{"compound": "alpha-cristobalite SiO2 (101) surface, single silanol coverage 4.9 /nm²", "system": "reaction O-BiCl2* + Sb(SiMe3)3 → O-BiCl(Sb(SiMe3)2)* + SiMe3Cl (ligand swap with a co-reactant; following O-H* + BiCl3 → O-BiCl2* + HCl; the grafted Bi is bonded to one O of the surface), 1.63 nm² surface cell", "method": "ωB97M-V//r²SCAN+rVV10", "remark": "not checked against measurements", "activation barrier (from the adsorbed state) [eV]": 0.92, "transition-state energy (relative to the separated reactants) [eV]": -0.23, "reverse barrier (from the adsorbed products) [eV]": 1.06, "overall barrier (largest rise from any state to a later one, desorption included) [eV]": 0.92}